Relaxed structures from a DFT study of the Zn vacancy at the Se core of the 30° Shockley partial in ZnSe (F-43m)

They can include metastable forms and reference structures, such as a clean host or a free molecule. Learned potentials proposed many of the starting structures, and made any amorphous part.

The defect in the dipole's cell (Se288Zn287, charge +2), relaxed in r2SCAN:
575
Lattice="21.4935 -19.6491 0.9503 20.2659 19.6491 -1.1305 0 0 16.0278" pbc="T T T"
Se 11.01 9.395 -0.533
Zn 27.229 10.213 -0.529
Se 27.229 12.646 -0.496
Se 15.694 6.118 -0.373
Se 22.656 6.12 -0.351
Zn 24.949 6.952 -0.415
Se 17.984 9.383 -0.377
Se 24.927 9.392 -0.435
Zn 13.335 10.193 -0.435
Zn 20.296 10.198 -0.377
Se 13.358 12.666 -0.434
Se 20.299 12.652 -0.358
Zn 15.688 13.467 -0.364
Zn 22.608 13.471 -0.392
Zn 22.715 3.674 -0.268
Zn 18.006 6.927 -0.343
Se 22.626 15.923 -0.325
Zn 18.074 16.765 -0.272
Se 25.237 -0.429 -0.072
Zn 20.583 0.401 -0.095
Zn 27.485 0.458 -0.097
Zn 13.732 0.406 -0.047
Se 16.148 -3.689 0.139
Zn 18.446 -2.864 0.078
Zn 25.423 -2.886 0.121
Se 30.205 -3.624 0.232
Se 11.506 -0.467 0.17
Se 13.917 -6.976 0.337
Se 27.865 -6.948 0.252
Zn 30.186 -6.127 0.326
Zn 11.581 -2.901 0.33
Zn 9.302 -6.305 0.508
Se 9.349 -3.888 0.55
Zn 32.558 -2.912 0.574
Se 37.235 -3.716 0.659
Zn 4.658 -2.898 0.743
Se 39.708 -0.422 0.804
Se 4.668 -0.441 0.878
Se 32.778 -0.417 0.857
Zn 37.424 0.418 0.854
Zn 2.432 0.462 0.966
Se 37.592 2.867 1.057
Zn 5.143 3.662 1.214
Zn 33.087 3.788 1.201
Se 33.07 6.204 1.269
Zn 30.744 0.663 1.401
Se 9.914 2.719 1.421
Zn 7.521 6.921 1.422
Se 30.757 3.029 1.451
Se 12.195 6.106 1.543
Zn 28.41 7.013 1.456
Se 28.407 9.44 1.465
Zn 26.077 13.486 1.515
Zn 12.147 3.623 1.601
Se 26.129 6.15 1.586
Zn 14.508 6.92 1.62
Se 14.504 9.387 1.576
Se 21.466 9.392 1.623
Zn 16.823 10.195 1.625
Zn 23.771 10.216 1.576
Se 16.841 12.658 1.64
Se 23.771 12.664 1.597
Se 8.305 -0.519 1.743
Se 16.956 2.857 1.732
Se 23.892 2.852 1.744
Zn 26.157 3.715 1.661
Se 19.188 6.124 1.667
Zn 21.491 6.943 1.653
Zn 19.16 13.476 1.654
Se 19.207 15.934 1.724
Zn 21.524 16.77 1.701
Zn 19.256 3.674 1.75
Se 21.765 -0.421 1.925
Se 28.705 -0.409 1.932
Zn 17.153 0.414 1.923
Zn 24.051 0.408 1.912
Se 14.878 -0.42 1.971
Se 24.261 -16.76 2.112
Zn 19.648 -15.941 2.133
Se 19.617 -3.681 2.092
Se 26.635 -3.675 2.147
Zn 14.991 -2.862 2.144
Zn 21.923 -2.872 2.082
Se 19.706 -13.491 2.209
Se 26.673 -13.522 2.24
Zn 22.03 -12.673 2.193
Se 22.044 -10.216 2.214
Zn 17.417 -9.392 2.249
Zn 24.367 -9.411 2.232
Se 17.38 -6.945 2.228
Se 24.354 -6.947 2.194
Zn 19.69 -6.133 2.179
Zn 26.674 -6.15 2.239
Zn 28.959 -2.896 2.191
Zn 15.127 -12.648 2.292
Se 15.105 -10.213 2.329
Se 29.021 -10.249 2.327
Zn 12.751 -6.164 2.345
Se 12.721 -3.733 2.312
Zn 31.341 -9.429 2.407
Se 31.356 -6.943 2.351
Zn 8.127 -2.902 2.428
Zn 10.46 -9.418 2.484
Se 10.448 -6.988 2.532
Zn 33.692 -6.173 2.515
Se 33.74 -3.693 2.58
Se 5.83 -3.72 2.698
Zn 36.094 -2.897 2.668
Zn 6.106 0.374 2.691
Se 36.252 -0.43 2.85
Zn 40.85 0.426 2.835
Zn 34.003 0.462 2.883
Se 1.37 -0.421 2.974
Zn 36.486 3.718 3.076
Se 6.362 2.796 3.181
Se 34.161 2.889 3.184
Zn 8.767 3.564 3.344
Zn 31.912 7.012 3.29
Se 8.691 6.065 3.423
Se 29.591 6.228 3.446
Zn 29.555 3.818 3.471
Zn 11.005 6.913 3.52
Se 11.011 9.394 3.474
Zn 27.24 10.257 3.476
Se 27.234 12.696 3.508
Se 13.436 2.836 3.629
Se 15.698 6.117 3.631
Zn 24.958 6.972 3.593
Se 17.994 9.391 3.63
Se 24.941 9.415 3.572
Zn 13.336 10.197 3.57
Zn 20.307 10.211 3.629
Se 13.36 12.669 3.574
Se 20.322 12.668 3.648
Zn 15.691 13.47 3.645
Zn 22.634 13.497 3.611
Se 27.332 2.886 3.67
Zn 15.738 3.655 3.71
Zn 22.725 3.686 3.741
Se 22.666 6.132 3.658
Zn 18.009 6.932 3.663
Se 22.689 15.952 3.677
Zn 18.081 16.763 3.741
Se 11.331 -0.48 3.787
Se 20.437 2.855 3.766
Se 18.319 -0.415 3.937
Se 25.234 -0.426 3.937
Zn 13.576 0.38 3.915
Zn 20.606 0.409 3.923
Zn 27.482 0.46 3.911
Se 20.782 -16.773 4.129
Zn 23.113 -15.942 4.118
Se 23.11 -3.684 4.103
Zn 18.449 -2.862 4.091
Zn 25.422 -2.884 4.13
Se 23.18 -13.489 4.195
Zn 18.571 -12.663 4.223
Zn 25.512 -12.684 4.228
Se 25.534 -10.22 4.241
Zn 20.885 -9.4 4.219
Se 20.857 -6.945 4.189
Zn 16.216 -6.128 4.234
Zn 23.173 -6.143 4.19
Se 16.153 -3.683 4.154
Se 30.206 -3.621 4.239
Se 16.251 -13.488 4.286
Se 18.568 -10.213 4.25
Zn 13.946 -9.4 4.342
Zn 27.859 -9.413 4.311
Se 13.917 -6.965 4.34
Se 27.865 -6.936 4.259
Zn 30.188 -6.122 4.335
Zn 11.543 -2.813 4.297
Se 11.631 -10.21 4.466
Zn 9.256 -6.075 4.502
Se 9.215 -3.623 4.507
Zn 32.559 -2.911 4.582
Se 37.241 -3.714 4.669
Zn 4.739 -2.854 4.735
Se 4.96 -0.403 4.784
Se 39.712 -0.425 4.832
Se 32.777 -0.415 4.865
Zn 2.645 0.42 4.919
Zn 37.429 0.419 4.872
Se 37.599 2.867 5.066
Zn 5.153 3.664 5.154
Zn 33.088 3.792 5.209
Se 33.071 6.21 5.276
Zn 30.744 0.666 5.408
Zn 7.518 6.931 5.385
Se 9.93 2.813 5.464
Se 30.759 3.032 5.457
Se 12.198 6.12 5.547
Zn 28.411 7.027 5.46
Se 28.406 9.456 5.467
Zn 26.083 13.508 5.526
Zn 12.24 3.653 5.591
Se 26.131 6.158 5.593
Zn 14.517 6.928 5.618
Se 14.509 9.394 5.582
Se 21.47 9.398 5.631
Zn 16.83 10.202 5.629
Zn 23.774 10.227 5.581
Se 16.853 12.665 5.646
Se 23.779 12.675 5.607
Se 16.948 2.858 5.735
Zn 26.158 3.721 5.669
Se 19.187 6.125 5.674
Zn 21.491 6.947 5.659
Zn 19.174 13.486 5.657
Se 19.239 15.945 5.728
Zn 21.564 16.786 5.698
Zn 10.312 0.372 5.776
Se 23.894 2.855 5.754
Zn 19.25 3.673 5.754
Se 14.831 -0.413 5.927
Se 21.767 -0.42 5.947
Se 28.706 -0.408 5.939
Zn 17.118 0.411 5.907
Zn 24.052 0.411 5.925
Se 24.294 -16.778 6.098
Zn 19.657 -15.944 6.145
Se 19.614 -3.679 6.109
Zn 14.966 -2.852 6.141
Zn 21.921 -2.871 6.094
Se 19.711 -13.493 6.219
Se 26.678 -13.519 6.22
Zn 22.035 -12.672 6.204
Se 22.047 -10.217 6.222
Zn 24.37 -9.413 6.241
Se 17.376 -6.94 6.24
Se 24.356 -6.949 6.202
Zn 19.687 -6.13 6.19
Se 26.636 -3.676 6.155
Zn 28.959 -2.895 6.199
Zn 15.126 -12.638 6.301
Se 15.101 -10.201 6.341
Se 29.023 -10.243 6.323
Zn 17.415 -9.387 6.259
Zn 26.675 -6.151 6.252
Zn 12.74 -6.144 6.337
Se 12.686 -3.712 6.275
Zn 31.344 -9.429 6.412
Se 31.357 -6.943 6.358
Zn 10.449 -9.376 6.463
Se 10.424 -6.938 6.479
Zn 33.694 -6.173 6.523
Se 33.742 -3.693 6.588
Zn 8.141 -2.849 6.606
Se 5.842 -3.696 6.728
Zn 36.096 -2.899 6.676
Se 8.231 -0.419 6.835
Zn 40.931 0.416 6.822
Se 1.483 -0.406 6.941
Se 36.25 -0.432 6.858
Zn 5.996 0.473 6.861
Zn 34.002 0.462 6.89
Zn 36.489 3.718 7.082
Se 6.297 2.895 7.192
Se 34.164 2.888 7.189
Zn 31.908 7.033 7.289
Zn 8.678 3.667 7.378
Se 8.676 6.126 7.413
Se 29.592 6.234 7.449
Zn 29.556 3.823 7.475
Zn 11.011 6.916 7.532
Se 11.014 9.395 7.482
Zn 27.232 10.247 7.483
Se 27.231 12.684 7.516
Se 13.452 2.858 7.646
Se 15.695 6.128 7.64
Zn 24.952 6.967 7.6
Se 17.993 9.393 7.637
Se 24.934 9.409 7.579
Zn 13.339 10.195 7.578
Zn 20.306 10.212 7.636
Se 13.364 12.668 7.58
Zn 15.694 13.47 7.65
Zn 22.634 13.497 7.62
Se 27.334 2.887 7.675
Zn 15.762 3.675 7.719
Zn 22.715 3.68 7.749
Se 22.66 6.127 7.666
Zn 18.01 6.936 7.67
Se 20.322 12.668 7.657
Se 22.689 15.953 7.694
Zn 18.093 16.765 7.739
Se 20.423 2.85 7.775
Se 11.481 -0.455 7.913
Se 18.271 -0.412 7.946
Se 25.239 -0.427 7.944
Zn 13.723 0.434 7.934
Zn 20.571 0.403 7.93
Zn 27.485 0.462 7.917
Se 20.808 -16.779 8.131
Zn 23.142 -15.956 8.112
Se 23.113 -3.686 8.109
Zn 18.427 -2.859 8.098
Zn 25.423 -2.884 8.137
Se 23.194 -13.5 8.197
Zn 18.572 -12.665 8.229
Zn 25.528 -12.7 8.229
Se 25.539 -10.233 8.247
Zn 20.887 -9.403 8.225
Se 20.859 -6.948 8.194
Zn 16.2 -6.12 8.239
Zn 23.175 -6.145 8.197
Se 16.122 -3.672 8.161
Se 30.205 -3.625 8.246
Se 16.252 -13.488 8.29
Se 18.569 -10.215 8.255
Zn 13.934 -9.377 8.349
Zn 27.867 -9.432 8.323
Se 27.867 -6.95 8.268
Se 13.891 -6.935 8.349
Zn 30.187 -6.128 8.342
Zn 11.536 -2.868 8.276
Se 11.618 -10.185 8.453
Zn 9.281 -6.174 8.52
Se 9.271 -3.744 8.568
Zn 32.558 -2.913 8.587
Se 37.249 -3.713 8.673
Zn 4.736 -2.854 8.754
Se 39.738 -0.422 8.81
Se 4.931 -0.4 8.913
Se 32.774 -0.417 8.868
Zn 9.421 0.365 8.932
Zn 37.448 0.416 8.865
Zn 2.62 0.425 8.983
Se 37.607 2.865 9.069
Zn 5.136 3.685 9.204
Zn 33.087 3.792 9.21
Se 33.068 6.21 9.27
Zn 30.742 0.666 9.412
Se 9.815 2.785 9.397
Zn 7.53 6.903 9.433
Se 30.758 3.032 9.461
Zn 28.41 7.017 9.466
Se 28.405 9.445 9.472
Zn 26.082 13.492 9.535
Zn 12.173 3.582 9.592
Se 12.166 6.066 9.556
Se 26.128 6.151 9.598
Zn 14.487 6.898 9.63
Se 14.495 9.369 9.59
Se 21.463 9.391 9.638
Zn 16.816 10.187 9.637
Zn 23.769 10.219 9.59
Se 23.775 12.669 9.616
Zn 26.155 3.715 9.673
Se 19.177 6.117 9.682
Zn 21.483 6.94 9.667
Se 16.843 12.652 9.653
Zn 19.163 13.476 9.665
Se 19.224 15.936 9.736
Zn 21.545 16.773 9.708
Se 16.93 2.849 9.751
Se 23.89 2.85 9.758
Zn 19.239 3.665 9.766
Se 21.762 -0.425 9.943
Se 28.706 -0.41 9.945
Zn 17.094 0.405 9.943
Zn 24.048 0.406 9.927
Se 14.784 -0.415 10.001
Se 24.286 -16.773 10.122
Zn 19.667 -15.949 10.143
Se 19.612 -3.684 10.104
Zn 21.92 -2.876 10.096
Se 19.715 -13.498 10.22
Se 26.677 -13.508 10.25
Zn 22.039 -12.68 10.202
Se 22.048 -10.223 10.226
Zn 24.371 -9.417 10.243
Se 24.356 -6.953 10.207
Se 17.374 -6.942 10.236
Zn 19.686 -6.135 10.192
Se 26.637 -3.678 10.161
Zn 14.949 -2.864 10.162
Zn 28.96 -2.897 10.205
Zn 15.124 -12.638 10.302
Se 29.026 -10.264 10.343
Se 15.099 -10.201 10.335
Zn 17.415 -9.389 10.26
Zn 26.675 -6.153 10.254
Se 12.647 -3.666 10.33
Zn 31.343 -9.437 10.423
Se 31.356 -6.951 10.365
Zn 12.726 -6.114 10.36
Zn 10.455 -9.401 10.479
Se 10.431 -6.966 10.519
Zn 33.692 -6.177 10.529
Se 33.741 -3.696 10.592
Zn 8.163 -2.907 10.598
Se 5.849 -3.708 10.742
Zn 36.094 -2.899 10.676
Se 36.251 -0.431 10.849
Zn 40.895 0.419 10.83
Se 8.414 -0.517 10.918
Zn 34.002 0.463 10.889
Se 1.433 -0.417 10.961
Zn 6.111 0.411 10.956
Zn 36.488 3.717 11.082
Se 6.292 2.844 11.225
Se 34.161 2.891 11.192
Zn 31.913 7.004 11.293
Zn 8.672 3.52 11.434
Se 8.687 6.024 11.446
Zn 29.553 3.814 11.481
Se 29.59 6.224 11.455
Zn 10.999 6.887 11.549
Se 11.006 9.369 11.489
Zn 27.229 10.218 11.49
Se 27.215 12.653 11.527
Se 15.67 6.094 11.647
Zn 24.949 6.954 11.605
Se 17.98 9.374 11.643
Se 24.927 9.395 11.585
Zn 13.329 10.182 11.585
Zn 20.293 10.198 11.642
Se 13.355 12.656 11.586
Zn 22.621 13.484 11.628
Se 13.371 2.817 11.661
Se 27.331 2.882 11.681
Zn 15.706 3.633 11.728
Se 22.655 6.12 11.67
Zn 17.988 6.914 11.677
Se 20.309 12.656 11.664
Zn 15.684 13.462 11.655
Se 22.671 15.941 11.702
Zn 18.072 16.76 11.742
Se 20.425 2.845 11.778
Zn 22.715 3.674 11.754
Se 18.291 -0.424 11.942
Se 25.235 -0.431 11.948
Zn 13.51 0.383 11.949
Zn 20.587 0.4 11.932
Zn 27.482 0.457 11.923
Se 20.797 -16.779 12.143
Zn 23.128 -15.951 12.13
Se 23.111 -3.69 12.112
Zn 18.44 -2.871 12.1
Zn 25.422 -2.888 12.142
Se 23.185 -13.497 12.207
Zn 18.571 -12.666 12.229
Zn 25.513 -12.686 12.246
Zn 20.886 -9.405 12.228
Se 20.858 -6.95 12.197
Zn 16.211 -6.136 12.244
Zn 23.174 -6.149 12.201
Se 16.138 -3.688 12.156
Se 16.251 -13.488 12.291
Se 18.567 -10.217 12.257
Se 25.535 -10.223 12.256
Zn 13.939 -9.394 12.348
Zn 27.863 -9.422 12.325
Se 13.903 -6.951 12.342
Se 27.865 -6.944 12.272
Zn 30.188 -6.126 12.347
Se 30.206 -3.624 12.252
Zn 11.503 -2.927 12.396
Se 11.226 -0.523 12.374
Se 11.63 -10.219 12.456
Zn 9.26 -6.21 12.549
Se 9.22 -3.776 12.628
Zn 32.559 -2.912 12.593
Se 37.233 -3.72 12.677
Zn 4.722 -2.887 12.768
Se 39.702 -0.427 12.809
Se 4.896 -0.426 12.92
Se 32.778 -0.416 12.873
Zn 37.42 0.419 12.868
Zn 2.587 0.426 12.976
Se 37.595 2.866 13.075
Zn 5.13 3.681 13.238
Zn 33.087 3.789 13.219
Se 33.067 6.206 13.285
Zn 30.743 0.663 13.418
Zn 7.519 6.914 13.412
Se 30.757 3.028 13.469
Zn 28.408 7.002 13.474
Se 28.403 9.427 13.48
Zn 26.06 13.439 13.548
Se 9.855 2.76 13.562
Se 12.173 6.078 13.576
Se 26.125 6.143 13.605
Zn 14.494 6.902 13.643
Se 14.495 9.371 13.597
Se 21.453 9.379 13.644
Zn 16.815 10.186 13.644
Zn 23.759 10.197 13.596
Se 23.752 12.643 13.624
Se 16.928 2.843 13.745
Zn 12.193 3.604 13.666
Zn 26.155 3.709 13.681
Se 19.173 6.11 13.685
Zn 21.479 6.929 13.672
Se 16.836 12.65 13.659
Zn 19.155 13.472 13.67
Se 19.202 15.932 13.739
Zn 21.517 16.775 13.71
Se 23.89 2.847 13.765
Zn 19.237 3.659 13.766
Se 14.797 -0.435 13.94
Se 21.765 -0.427 13.949
Zn 17.102 0.399 13.916
Zn 24.051 0.404 13.934
Se 28.706 -0.411 13.951
Se 24.277 -16.776 14.133
Se 19.616 -3.686 14.111
Zn 21.923 -2.878 14.101
Zn 19.653 -15.943 14.151
Se 19.709 -13.493 14.227
Zn 22.032 -12.673 14.212
Se 22.045 -10.218 14.233
Se 24.355 -6.951 14.215
Se 17.378 -6.948 14.244
Zn 19.689 -6.137 14.198
Se 26.636 -3.678 14.168
Zn 14.986 -2.876 14.16
Zn 28.959 -2.897 14.212
Se 26.67 -13.51 14.251
Zn 15.124 -12.644 14.307
Se 29.022 -10.256 14.337
Se 15.099 -10.208 14.341
Zn 17.415 -9.395 14.266
Zn 24.369 -9.415 14.256
Zn 26.675 -6.153 14.263
Se 12.711 -3.745 14.341
Zn 31.341 -9.436 14.425
Se 31.355 -6.95 14.37
Zn 12.753 -6.188 14.374
Zn 10.172 0.447 14.377
Zn 10.463 -9.456 14.479
Se 10.456 -7.03 14.504
Zn 33.691 -6.177 14.535
Se 33.738 -3.696 14.599
Zn 8.112 -3.069 14.7
Zn 36.091 -2.9 14.686
Se 5.79 -3.766 14.763
Zn 40.85 0.424 14.823
Se 1.376 -0.414 14.945
Se 36.248 -0.432 14.862
Zn 33.999 0.461 14.9
Zn 5.833 0.483 14.997
Zn 36.484 3.717 15.092
Se 6.311 2.87 15.234
Se 34.159 2.888 15.202
Zn 31.911 7.008 15.311
Se 8.032 -0.61 15.355
Se 8.67 6.124 15.444
Zn 29.555 3.813 15.49
Se 29.59 6.223 15.466
Zn 8.74 3.664 15.558
Zn 11.005 6.917 15.563
Se 13.453 2.839 15.683
Se 27.332 2.883 15.69
Zn 15.755 3.664 15.74
Se 20.425 2.847 15.782
Se 18.286 -0.418 15.938
Se 20.783 -16.775 16.148
Zn 23.115 -15.943 16.137
Se 23.111 -3.686 16.121
Se 23.183 -13.49 16.213
Zn 18.568 -12.665 16.239
Zn 20.884 -9.403 16.237
Se 20.858 -6.948 16.206
Zn 23.173 -6.145 16.209
Se 16.249 -13.489 16.3
Zn 25.52 -12.696 16.26
Se 18.567 -10.216 16.266
Se 25.536 -10.229 16.265
Zn 27.864 -9.43 16.333
Zn 16.217 -6.137 16.252
Zn 13.943 -9.414 16.362
Se 11.625 -10.214 16.486
